r2SCAN predicts that Zr3Pd2Si3 (Cmcm) has a N(E) within ~0.4 eV of EF of 0.396 states/eV per atom.
LDA gives CoMnTi6 (No. 69) a N(E) within ~0.4 eV of EF of 1.336 states/eV per atom.
HSE06 gives NiCoPd2Sb8 (No. 2) (+0.75% biaxial strain in the (001) plane) a N(E) within ~0.4 eV of EF of 0.338 states/eV per atom, a strain energy of 1.553 meV atom⁻¹ and an average in-plane normal stress (+ tensile, − compressive) of 1.464 GPa.
WC gives Co3Mn2Si (No. 194) a N(E) within ~0.4 eV of EF of 1.055 states/eV per atom, a spin polarization near the Fermi level of -46.65 % and a maximum atom-resolved spin moment of 3.357 μ_B.
PBEsol gives Ga3Ta5 (No. 140) (+1.6% biaxial strain in the (110) plane) a N(E) within ~0.4 eV of EF of 0.617 states/eV per atom, a strain energy of 9.566 meV atom⁻¹ and an average in-plane normal stress (+ tensile, − compressive) of 5.736 GPa.
PBEsol predicts that Ti3NbO8 (Cmmm) has a N(E) within ~0.4 eV of EF of 0.670 states/eV per atom, a spin polarization near the Fermi level of 41.40 % and a maximum atom-resolved spin moment of 0.243 μ_B.
vdW-DF predicts that RuLaC2 (No. 76) has a N(E) within ~0.4 eV of EF of 0.543 states/eV per atom.
r2SCAN predicts that CuAg2CaF8 (No. 82) (on the lattice of BaAg2CuF8) has a N(E) within ~0.4 eV of EF of 0.347 states/eV per atom, a spin polarization near the Fermi level of 27.68 % and a maximum atom-resolved spin moment of 0.281 μ_B.